r²SCAN run on Sr2Pd3Au [R-3m] finished: unscreened plasma energy of free electrons = 3.95 eV, least unscreened plasma energy over polarisations = 3.58 eV, lowest plasmon = 7.55 eV, plasmonic quality −ε1/ε2 at 633 nm = 0.12, sunlight absorbed by an opaque piece = 44 %, daylight through a 10 nm film = 26 %
r²SCAN run on TiIr4Zn2Sn [P4/mmm] finished: permittivity at 633 nm (ε1) = 13, permittivity at 633 nm (ε2) = 24